First-principles data

gaseous GeH(NH2)3, name: triaminogermane | ωB97M-V//ωB97X-D3(BJ) | N 2p share of the orbital emptied by vertical ionization: 98 % | root-mean-square radius of the orbital emptied by vertical ionization: 1.9 Å
gaseous Al(NEtMe)3, name: tris(ethylmethylamido)aluminium | ωB97M-V//ωB97X-D3(BJ) | N 2p share of the orbital emptied by vertical ionization: 76 % | H 1s share of the orbital emptied by vertical ionization: 14 % | C 2p share of the orbital emptied by vertical ionization: 6 % | root-mean-square radius of the orbital emptied by vertical ionization: 2.0 Å
gaseous GeF(NH2)3, name: triaminofluorogermane | ωB97M-V//ωB97X-D3(BJ) | N 2p share of the orbital emptied by vertical ionization: 90 % | root-mean-square radius of the orbital emptied by vertical ionization: 1.4 Å
gaseous SiF4(NH3), name: amminetetrafluorosilicon | ωB97M-V//ωB97X-D3(BJ) | N 2p share of the orbital emptied by vertical ionization: 49 % | F 2p share of the orbital emptied by vertical ionization: 44 % | N 2s share of the orbital emptied by vertical ionization: 5 % | root-mean-square radius of the orbital emptied by vertical ionization: 1.6 Å
gaseous GaH2(NHtBu), name: (tert-butylamido)dihydridogallium | ωB97M-V//ωB97X-D3(BJ) | N 2p share of the orbital emptied by vertical ionization: 74 % | C 2p share of the orbital emptied by vertical ionization: 11 % | Ga 4p share of the orbital emptied by vertical ionization: 9 % | root-mean-square radius of the orbital emptied by vertical ionization: 1.5 Å
gaseous Se(NMe2)2, name: bis(dimethylamido)selenium | ωB97M-V//ωB97X-D3(BJ) | N 2p share of the orbital emptied by vertical ionization: 78 % | H 1s share of the orbital emptied by vertical ionization: 18 % | root-mean-square radius of the orbital emptied by vertical ionization: 2.1 Å
gaseous iPrNH2, name: isopropylamine | ωB97M-V//ωB97X-D3(BJ) | N 2p share of the orbital emptied by vertical ionization: 72 % | H 1s share of the orbital emptied by vertical ionization: 13 % | C 2p share of the orbital emptied by vertical ionization: 7 % | N 2s share of the orbital emptied by vertical ionization: 5 % | root-mean-square radius of the orbital emptied by vertical ionization: 1.4 Å
gaseous AlCl2(NC4H8), name: dichloro(pyrrolidino)aluminium | ωB97M-V//ωB97X-D3(BJ) | N 2p share of the orbital emptied by vertical ionization: 70 % | H 1s share of the orbital emptied by vertical ionization: 12 % | C 2p share of the orbital emptied by vertical ionization: 8 % | Al 3p share of the orbital emptied by vertical ionization: 4 % | root-mean-square radius of the orbital emptied by vertical ionization: 1.6 Å
gaseous TiCl3(NCO), name: trichloro(isocyanato)titanium | ωB97M-V//ωB97X-D3(BJ) | N 2p share of the orbital emptied by vertical ionization: 45 % | Cl 3p share of the orbital emptied by vertical ionization: 26 % | O 2p share of the orbital emptied by vertical ionization: 24 % | root-mean-square radius of the orbital emptied by vertical ionization: 2.2 Å
gaseous BF(NH2)2, name: diaminofluoroborane | ωB97M-V//ωB97X-D3(BJ) | N 2p share of the orbital emptied by vertical ionization: 100 % | root-mean-square radius of the orbital emptied by vertical ionization: 1.6 Å
gaseous Zr(NH2)2(NMe2)2, name: diamidobis(dimethylamido)zirconium | ωB97M-V//ωB97X-D3(BJ) | N 2p share of the orbital emptied by vertical ionization: 72 % | H 1s share of the orbital emptied by vertical ionization: 17 % | Zr 4d share of the orbital emptied by vertical ionization: 7 % | root-mean-square radius of the orbital emptied by vertical ionization: 1.7 Å
gaseous AlMe(NMe2)2, name: bis(dimethylamido)(methyl)aluminium | ωB97M-V//ωB97X-D3(BJ) | N 2p share of the orbital emptied by vertical ionization: 76 % | H 1s share of the orbital emptied by vertical ionization: 18 % | root-mean-square radius of the orbital emptied by vertical ionization: 2.3 Å
gaseous FCN, name: cyanogen fluoride | ωB97M-V//ωB97X-D3(BJ) | N 2p share of the orbital emptied by vertical ionization: 53 % | C 2p share of the orbital emptied by vertical ionization: 29 % | F 2p share of the orbital emptied by vertical ionization: 14 % | share of the orbital emptied by vertical ionization that lies outside the free atoms' occupied shells: 5 % | root-mean-square radius of the orbital emptied by vertical ionization: 1.2 Å
gaseous Mo(NMe2), name: (dimethylamido)molybdenum | ωB97M-V//ωB97X-D3(BJ) | N 2p share of the orbital emptied by vertical ionization: 48 % | Mo 4d share of the orbital emptied by vertical ionization: 34 % | H 1s share of the orbital emptied by vertical ionization: 10 % | share of the orbital emptied by vertical ionization that lies outside the free atoms' occupied shells: 7 % | root-mean-square radius of the orbital emptied by vertical ionization: 1.9 Å
gaseous AlMe2(NEtMe), name: (ethylmethylamido)dimethylaluminium | ωB97M-V//ωB97X-D3(BJ) | N 2p share of the orbital emptied by vertical ionization: 70 % | H 1s share of the orbital emptied by vertical ionization: 14 % | C 2p share of the orbital emptied by vertical ionization: 7 % | Al 3p share of the orbital emptied by vertical ionization: 6 % | root-mean-square radius of the orbital emptied by vertical ionization: 1.5 Å
gaseous AlCl2(NHtBu), name: (tert-butylamido)dichloroaluminium | ωB97M-V//ωB97X-D3(BJ) | N 2p share of the orbital emptied by vertical ionization: 73 % | C 2p share of the orbital emptied by vertical ionization: 13 % | Al 3p share of the orbital emptied by vertical ionization: 5 % | root-mean-square radius of the orbital emptied by vertical ionization: 1.6 Å
gaseous Si(NH2)4, name: tetraaminosilane | ωB97M-V//ωB97X-D3(BJ) | N 2p share of the orbital emptied by vertical ionization: 98 % | root-mean-square radius of the orbital emptied by vertical ionization: 2.0 Å
gaseous AlMe2(NiPr2), name: (diisopropylamido)dimethylaluminium | ωB97M-V//ωB97X-D3(BJ) | N 2p share of the orbital emptied by vertical ionization: 71 % | C 2p share of the orbital emptied by vertical ionization: 14 % | Al 3p share of the orbital emptied by vertical ionization: 6 % | root-mean-square radius of the orbital emptied by vertical ionization: 1.6 Å
gaseous BH(NHMe)2, name: bis(methylamino)borane | ωB97M-V//ωB97X-D3(BJ) | N 2p share of the orbital emptied by vertical ionization: 86 % | H 1s share of the orbital emptied by vertical ionization: 11 % | root-mean-square radius of the orbital emptied by vertical ionization: 1.8 Å
gaseous NCl, name: nitrogen monochloride | ωB97M-V//ωB97X-D3(BJ) | N 2p share of the orbital emptied by vertical ionization: 61 % | Cl 3p share of the orbital emptied by vertical ionization: 37 % | root-mean-square radius of the orbital emptied by vertical ionization: 1.3 Å
gaseous BH2(NHtBu), name: (tert-butylamino)borane | ωB97M-V//ωB97X-D3(BJ) | N 2p share of the orbital emptied by vertical ionization: 60 % | C 2p share of the orbital emptied by vertical ionization: 19 % | B 2p share of the orbital emptied by vertical ionization: 15 % | root-mean-square radius of the orbital emptied by vertical ionization: 1.6 Å
gaseous GaH2(NEt2), name: (diethylamido)dihydridogallium | ωB97M-V//ωB97X-D3(BJ) | N 2p share of the orbital emptied by vertical ionization: 69 % | C 2p share of the orbital emptied by vertical ionization: 10 % | H 1s share of the orbital emptied by vertical ionization: 9 % | Ga 4p share of the orbital emptied by vertical ionization: 8 % | root-mean-square radius of the orbital emptied by vertical ionization: 1.6 Å
gaseous HfCl3(NC4H8), name: trichloro(pyrrolidino)hafnium | ωB97M-V//ωB97X-D3(BJ) | N 2p share of the orbital emptied by vertical ionization: 63 % | H 1s share of the orbital emptied by vertical ionization: 11 % | Hf 5d share of the orbital emptied by vertical ionization: 9 % | C 2p share of the orbital emptied by vertical ionization: 7 % | Cl 3p share of the orbital emptied by vertical ionization: 6 % | root-mean-square radius of the orbital emptied by vertical ionization: 1.7 Å
gaseous GeH3(NMe2), name: (dimethylamino)germane | ωB97M-V//ωB97X-D3(BJ) | N 2p share of the orbital emptied by vertical ionization: 70 % | H 1s share of the orbital emptied by vertical ionization: 23 % | root-mean-square radius of the orbital emptied by vertical ionization: 1.6 Å